{"formula": "diamond cubic Si", "sg": "Fd-3m", "case": "Au_{Si}–N_{Si}, charge 0, spin 1, about C3v symmetry, nucleus: Si with 4 Si at 2.35 to 2.36 Å, 5.92 Å from the atom with the most spin, mean of 6 alike", "xc": "hybrid DFT (HSE06)", "remark": "the ground state is unsure; the isotropic part lacks core polarization", "A_iso(²⁹Si) [MHz]": -11.5, "b(²⁹Si) (A∥ = a + 2b) [MHz]": -2.20}
{"formula": "4H-SiC", "sg": "P6₃mc", "case": "Cl_{C}–V_{C}, 4H polytype, charge +2, spin 1/2, on the quasi-cubic site of C and the quasi-cubic site of C, about C1 symmetry, nucleus: Si with 2 C at 2.01 to 2.04 Å and 3 Si at 2.30 to 2.65 Å, 2.65 Å from the atom with the most spin", "xc": "hybrid DFT (HSE06)", "remark": "the isotropic part lacks core polarization", "A_iso(²⁹Si) [MHz]": 81.6, "b(²⁹Si) (A∥ = a + 2b) [MHz]": -8.84}
{"formula": "alpha-quartz SiO₂", "case": "point defect Nᵢ, charge 0, spin 1/2, about C1 symmetry, nucleus: Si with 3 O at 1.60 Å and 1 N at 1.74 Å, 2.56 Å from the atom with the most spin", "xc": "DD-PBE0 on HSE06 geometries", "remark": "the isotropic part lacks core polarization", "A_iso(²⁹Si) [MHz]": 22.4, "b(²⁹Si) (A∥ = a + 2b) [MHz]": 0.73}
{"formula": "HfSiO4", "sg": "I41/amd", "case": "vacancy of O next to interstitial H, charge 0, spin 1/2, about Cs symmetry, nucleus: Si with 4 O at 1.62 Å, 7.27 Å from the atom with the most spin", "xc": "r2SCAN on HSE06 geometries", "remark": "this charge is never the stable one; the isotropic part lacks core polarization", "A_iso(²⁹Si) [MHz]": -15.7, "b(²⁹Si) (A∥ = a + 2b) [MHz]": -0.79}
{"formula": "beta-Si3N4", "sg": "P63/m", "case": "interstitial Ta, charge +2, spin 3/2, about S6 symmetry, nucleus: Si with 4 N at 1.70 to 1.78 Å, 2.85 Å from the atom with the most spin, mean of 6 alike", "xc": "r2SCAN on HSE06 geometries", "remark": "the isotropic part lacks core polarization", "A_iso(²⁹Si) [MHz]": -1.52, "b(²⁹Si) (A∥ = a + 2b) [MHz]": -0.51}